Calculated properties

formula; space group; system; method; ionization energy [eV]
PdF4; I41md; (110) surface, 9.3 Å film; r2SCAN; 9.0
RbO3Cl; R3m; (11-20) surface, 9.1 Å film; HSE06@PBE; 7.4